First-principles data

Crystal & Symmetry & Case & Theory & Remark & Result \\
\hline
CaHf$_3$N$_4$ & P6$_3$/mmc & - & r²SCAN+SOC & - & density of states within about 0.4 eV of the Fermi level 0.229 states/eV per atom \\
Ti4CoPt3Si4 & Pm & Ni substituting for Pt (site 2 of 3), 1 in 6 & r²SCAN+rVV10 & - & density of states within about 0.4 eV of the Fermi level 0.532 states/eV per atom \\
NaCd2InS4 & I-42m & neutral In-on-Na antisite, 32-atom cell & HISS & - & theoretical widest gap near the Fermi level 1.699 eV; theoretical gap between filled and empty levels 0.661 eV \\
LiNbO$_2$ (lithium niobite) & P6$_3$/mmc & substitutional Co impurity at the Nb site (Co$_\text{Nb}$), 12.5% Co substitution & r²SCAN & - & lattice constant a 2.896 Å; lattice constant c 10.39 Å; mean distance from the doped site to its 6 nearest neighbours 2.135 Å; change in volume per atom -0.941 % \\
Au$_2$CuIn$_2$Sn & P$\bar{4}$m2 & - & r²SCAN & - & density of states within about 0.4 eV of the Fermi level 0.355 states/eV per atom \\
(100)-oriented SrZnIn$_2$Sn surface & I4mm & film thickness 9.5 Å & BEEF-vdW & doubtful: it includes the strain energy of another functional's geometry & surface energy 0.42 J/m2 \\
Y$_4$Po$_3$Te & Pm$\bar{3}$m & - & HSE & doubtful: the cell and its end members may not have kept one structure & energy of mixing from YPo and YTe in the Fm-3m structure 7.658 meV/atom \\
Y$_2$NiIn & - & (110)-oriented film, around 7 Å in thickness, indices relative to the ordered structure's axes, outermost In exchanged for Ga & HSE & - & density of states within about 0.2 eV of the Fermi level 0.608 states/eV per atom \\
KPbP & P6$_3$mc & substitutional C impurity at the P site (C$_\text{P}$), 25% C substitution & PBEsol+SOC & doubtful & net spin moment of the cell 0.218 μB; largest spin moment on one atom 0.063 μB; largest orbital moment on one atom, in size 0.001 μB \\
Cu$_2$SiS$_3$ & - & (010)-oriented film, around 11 Å in thickness, indices relative to the ordered structure's axes, outermost S exchanged for O & HSE & - & theoretical band gap 1.44 eV \\
ScCo$_2$ZnGe$_2$ & P$\bar{3}$m1 & substitutional Al impurity at the Co site (Al$_\text{Co}$), sublattice concentration 1/12 & r²SCAN+rVV10 & - & density of states within about 0.4 eV of the Fermi level 0.625 states/eV per atom \\
ScCoCuSn & F-43m & neutral Co vacancy, 32-atom cell, from the pure elements & r²SCAN & - & formation energy -0.49 eV \\
(100)-oriented ScZr$_2$Au$_6$ surface & C2/m & film thickness 4.3 Å & r²SCAN+SOC & doubtful: it includes the strain energy of another functional's geometry & surface energy 1.76 J/m2 \\
LaRu$_2$GeSi & I4mm & - & HSE & doubtful: it includes the strain energy of another functional's geometry & formation energy -0.94 eV/atom \\
Pt2AuCu & P63/mmc & Zn substituting for Cu, 25% Zn & r²SCAN & - & density of states within about 0.4 eV of the Fermi level 0.530 states/eV per atom \\
Na4LiI5 & R-3m & neutral I vacancy (site 1 of 3), 30-atom cell & HSE & - & theoretical widest gap near the Fermi level 2.980 eV; theoretical gap between filled and empty levels 0.434 eV; net spin moment of the cell 1 μB; largest spin moment on one atom 0.032 μB \\